Calculated properties

According to HISS, technetium at the hafnium position in monoclinic HfO₂ (P2₁/c) (N↑ − N↓ equivalent to 2 μB at q = -1 and 1 μB at q = -2) (remark: such values missed their lab check) has a relaxation energy (charge -1, from the geometry of charge -2) of 0.96 eV, a Huang Rhys factor (charge -1, from the geometry of charge -2) of 18, an effective phonon energy (charge -1, along the -1/-2 configuration coordinate) of 48 meV, a relaxation energy (charge -2, from the geometry of charge -1) of 0.91 eV, a Huang Rhys factor (charge -2, from the geometry of charge -1) of 17 and an effective phonon energy (charge -2, along the -1/-2 configuration coordinate) of 45 meV.
At the DD-r2SCAN level, sulfur at the silicon position in zincblende GeSi (F4̄3m) (atomically ordered alloy, net magnetization 0 μB/cell (q = +2), 1 μB/cell (q = +1)) (remark: such values missed their lab check) shows a relaxation energy (charge +2, from the geometry of charge +1) of 0.03 eV, a Huang Rhys factor (charge +2, from the geometry of charge +1) of 1.2, an effective phonon energy (charge +2, along the +2/+1 configuration coordinate) of 27 meV, a relaxation energy (charge +1, from the geometry of charge +2) of 0.03 eV, a Huang Rhys factor (charge +1, from the geometry of charge +2) of 1.2 and an effective phonon energy (charge +1, along the +2/+1 configuration coordinate) of 27 meV.
According to r2SCAN, a platinum interstitial defect in β-N₄Si₃ (N↑ − N↓ equivalent to 0 μB at q = +2 and 1 μB at q = +1) (remark: the spin is unsure; a lower electronic state was found; such values missed their lab check) has a relaxation energy (charge +2, from the geometry of charge +1) of 0.85 eV, a Huang Rhys factor (charge +2, from the geometry of charge +1) of 14, an effective phonon energy (charge +2, along the +2/+1 configuration coordinate) of 52 meV, a relaxation energy (charge +1, from the geometry of charge +2) of 0.96 eV, a Huang Rhys factor (charge +1, from the geometry of charge +2) of 17 and an effective phonon energy (charge +1, along the +2/+1 configuration coordinate) of 48 meV.
According to DD-r2SCAN, the complex formed by a hydrogen interstitial defect and an oxygen interstitial defect in Si (N↑ − N↓ equivalent to 0 μB at q = +1 and 1 μB at q = 0) (remark: one charge is never the lowest (negative U); such values missed their lab check) has a relaxation energy (charge +1, from the geometry of charge 0) of 0.09 eV, a Huang Rhys factor (charge +1, from the geometry of charge 0) of 2.9, an effective phonon energy (charge +1, along the +1/0 configuration coordinate) of 31 meV, a relaxation energy (charge 0, from the geometry of charge +1) of 0.06 eV, a Huang Rhys factor (charge 0, from the geometry of charge +1) of 2.7 and an effective phonon energy (charge 0, along the +1/0 configuration coordinate) of 22 meV.
At the HISS level, vanadium at the silicon position in 4H-CSi (k configuration on the Si sublattice, M(q = 0) = 1 μ_B, M(q = -1) = 2 μ_B) (remark: such values missed their lab check) shows a relaxation energy (charge 0, from the geometry of charge -1) of 0.43 eV, a Huang Rhys factor (charge 0, from the geometry of charge -1) of 4.8, an effective phonon energy (charge 0, along the 0/-1 configuration coordinate) of 85 meV, a relaxation energy (charge -1, from the geometry of charge 0) of 0.43 eV, a Huang Rhys factor (charge -1, from the geometry of charge 0) of 4.9 and an effective phonon energy (charge -1, along the 0/-1 configuration coordinate) of 83 meV.
According to r2SCAN, a hydrogen interstitial defect in alpha-quartz O₂Si (N↑ − N↓ equivalent to 0 μB at q = +1 and 1 μB at q = 0) (remark: a lower electronic state was found; one charge is never the lowest (negative U); such values missed their lab check) has a relaxation energy (charge +1, from the geometry of charge 0) of 4.87 eV.
At the DD-r2SCAN level, the complex formed by scandium at the gallium position and a gallium-site vacancy in GaN (N↑ − N↓ equivalent to 2 μB at q = -1 and 1 μB at q = -2) (remark: such values missed their lab check) shows a relaxation energy (charge -1, from the geometry of charge -2) of 0.61 eV, a Huang Rhys factor (charge -1, from the geometry of charge -2) of 14, an effective phonon energy (charge -1, along the -1/-2 configuration coordinate) of 36 meV, a relaxation energy (charge -2, from the geometry of charge -1) of 0.65 eV, a Huang Rhys factor (charge -2, from the geometry of charge -1) of 15 and an effective phonon energy (charge -2, along the -1/-2 configuration coordinate) of 39 meV.
According to HSE06, tin at the aluminum position in AlN (N↑ − N↓ equivalent to 1 μB at q = 0 and 0 μB at q = -1) (remark: one charge is never the lowest (negative U); such values missed their lab check) has a relaxation energy (charge 0, from the geometry of charge -1) of 1.27 eV and a relaxation energy (charge -1, from the geometry of charge 0) of 1.35 eV.